Computed values

Crystal	Symmetry	System	Functional	Remark	Result
BaCa3Pd8	#156	-	PBEsol	-	density of states within about 0.4 eV of the Fermi level 0.421 states/eV per atom
HfNb2Si2C5	#8	-	SCAN+rVV10	-	density of states within about 0.4 eV of the Fermi level 0.312 states/eV per atom
NbS	P-6m2	Se substituting for S, 5.56% Se	r²SCAN	-	density of states within about 0.4 eV of the Fermi level 0.581 states/eV per atom
Ba2TiNbO6	#123	neutral Nb self-interstitial (Nb_i), 30-atom host supercell	optB88-vdW	-	density of states within about 0.4 eV of the Fermi level 0.312 states/eV per atom
Ti6C5F	#12	-	BEEF-vdW	-	density of states within about 0.4 eV of the Fermi level 0.332 states/eV per atom
Au3In3BiSb2	P3m1	Pt substituting for Au (next to 4 In and 4 Sb), 1 in 12	r²SCAN	doubtful	density of states within about 0.4 eV of the Fermi level 0.401 states/eV per atom
ZrNi4P2	#136	-	r²SCAN+rVV10	-	density of states within about 0.4 eV of the Fermi level 0.678 states/eV per atom
PdCd	#123	-	PBEsol	-	density of states within about 0.4 eV of the Fermi level 0.281 states/eV per atom
Mg15Sb	#187	-	vdW-DF-cx	-	density of states within about 0.4 eV of the Fermi level 0.408 states/eV per atom
InB2P2As	#156	Se substitutional on As (Se_As), site fraction 1/4	r²SCAN+SOC	-	density of states within about 0.4 eV of the Fermi level 0.179 states/eV per atom
Nb3S4	#176	N substitutional on S (N_S) (6-fold site), site fraction 1/16	GFN1-xTB (tight binding)	-	density of states within about 0.4 eV of the Fermi level 0.947 states/eV per atom
V3Cr	#123	Fe substitutional on Cr (Fe_Cr), site fraction 1/8	MS-B86bl	-	density of states within about 0.4 eV of the Fermi level 1.300 states/eV per atom
Sr2ZnGeN	P-1	neutral Ge vacancy, 30-atom cell	r²SCAN+SOC	-	density of states within about 0.4 eV of the Fermi level 0.198 states/eV per atom
Mg3IrCu2	#164	-	mBEEF	-	density of states within about 0.4 eV of the Fermi level 0.306 states/eV per atom
Ni2Cu4Al9	#164	Co substitutional on Ni (Co_Ni), site fraction 1/6	HSE06	-	density of states within about 0.4 eV of the Fermi level 0.175 states/eV per atom
HfTiAl2	P4/mmm	neutral H interstitial, 32-atom cell	vdW-DF-cx	-	density of states within about 0.4 eV of the Fermi level 0.758 states/eV per atom
cubic spinel CuRh2O4	-	N substitutional on O (N_O), site fraction 1/16	r²SCAN	doubtful: the cells may differ in a second way, such as a distortion that only some of them made, so their differences needn't come from the stated change	density of states within about 0.4 eV of the Fermi level 0.636 states/eV per atom; spin polarisation near the Fermi level -27.29 %; largest spin moment on one atom 0.434 μB
BaLaTe2	#194	-	r²SCAN	-	density of states within about 0.4 eV of the Fermi level 0.523 states/eV per atom
Ir3PtGe4	#6	-	BLYP	-	density of states within about 0.4 eV of the Fermi level 0.364 states/eV per atom
TaNbZn6	#25	-	r²SCAN	-	density of states within about 0.4 eV of the Fermi level 0.513 states/eV per atom; energy of mixing from TaZn3 and NbZn3 in the P-6m2 structure 1.980 meV/atom
Co3Si	#194	W substitutional on Co (W_Co), site fraction 1/18	HSE06	-	density of states within about 0.4 eV of the Fermi level 0.459 states/eV per atom
Nb5Te4	#87	Re substitutional on Nb (Re_Nb) (12-fold site), site fraction 1/25	HSE06	-	density of states within about 0.4 eV of the Fermi level 0.325 states/eV per atom
Sr2TiTaO6	#225	neutral antisite Ti on the Ta sublattice (Ti_Ta), 40-atom host supercell	HSE06	-	density of states within about 0.4 eV of the Fermi level 0.169 states/eV per atom
Ir2PdZn4	#139	neutral Pd-site vacancy (V_Pd), 28-atom host supercell	r²SCAN	-	density of states within about 0.4 eV of the Fermi level 0.272 states/eV per atom
Au7AgIn6Sn2	Pmm2	neutral In interstitial, 32-atom cell	PBEsol	-	density of states within about 0.4 eV of the Fermi level 0.314 states/eV per atom
Mg3Pd4Al2	#164	neutral antisite Mg on the Al sublattice (Mg_Al), 36-atom host supercell	PBEsol	-	density of states within about 0.4 eV of the Fermi level 0.375 states/eV per atom
Sr3Pd3Si	P-1	neutral Pd vacancy (next to 3 Si), 28-atom cell	r²SCAN+D3(BJ)-ATM+SOC	-	density of states within about 0.4 eV of the Fermi level 0.469 states/eV per atom
copper	-	substitutional Mo dopant (Mo_Cu), site fraction 1/27	WC	-	density of states within about 0.4 eV of the Fermi level 0.483 states/eV per atom; spin polarisation near the Fermi level -0.18 %; largest spin moment on one atom 0.458 μB
CdO	Fm-3m	Lu substituting for Cd, 6.25% Lu	AM05	-	density of states within about 0.4 eV of the Fermi level 0.039 states/eV per atom
YbHg2	#191	La substitutional on Yb (La_Yb), site fraction 1/12	PBEsol	doubtful: the average over energy may be far from the value at the Fermi level itself, and can even change the other way	density of states within about 0.4 eV of the Fermi level 3.598 states/eV per atom
CrPd12Sn3	#123	-	r²SCAN	-	density of states within about 0.4 eV of the Fermi level 0.631 states/eV per atom; spin polarisation near the Fermi level 30.50 %; largest spin moment on one atom 3.502 μB
cubic Laves phase TaCo2	-	Ir substitutional on Co (Ir_Co), site fraction 1/16	PBEsol	-	density of states within about 0.4 eV of the Fermi level 1.382 states/eV per atom; spin polarisation near the Fermi level -11.22 %; net spin moment of the cell 4.832 μB; largest spin moment on one atom 0.364 μB